reaction MoHCp2* → MoH(Cp)* + (Cp)* on Mo(110) by r²SCAN+rVV10//rev-vdW-DF2 (remark: this method puts whole depositions too far uphill) -> reaction energy for separately adsorbed reactants and products -0.30 eV
dried a-SiO2 with strained, exposed Si sites and 1.4 free OH/nm², reaction Ru(tmm)(CO)3 → Ru(tmm)(CO)2* + CO (Ru(tmm)(CO)3 = tricarbonyl(trimethylenemethane)ruthenium) at a full inhibitor layer of aniline (bound by aniline → C6H6N* + H*; 1.4 per nm²), 1.45 nm² supercell, gas pressure 10 Pa by transition-state theory on rev-vdW-DF2//r²SCAN+rVV10 (remark: not checked against measurements; an unconfirmed saddle; one patch of a glass that a learned potential made; the slab has a lower form; with estimated vibrations) -> log10(k/s⁻¹) from the adsorbed state at 250 °C -4.4
clean Si(001)-2×1, reaction SiH3CH3(g) → SiH2CH3* + H* (dissociative adsorption; SiH2CH3 goes to the Si atom and H to the Ga atom) at the two atoms of one dimer (bare Si and bare Ga), 2.36 nm² cell by HSE06-D3(BJ)//r²SCAN+rVV10 (remark: r2SCAN+rVV10 missed its lab check on barriers; a lower path may exist) -> barrier height referenced to the adsorbed state 0.76 eV, transition-state energy relative to the separated reactants 0.08 eV, reverse activation barrier Ea(rev) 1.55 eV, overall energy barrier (largest rise from any state to a later one) 0.76 eV
gaseous B(vinyl), name: vinylboron by ωB97M-V//ωB97X-D3(BJ) -> energy of the relaxed cation relative to the cation at the neutral geometry -0.12 eV, ΔE_relax (anion, neutral geometry → anion geometry) -0.29 eV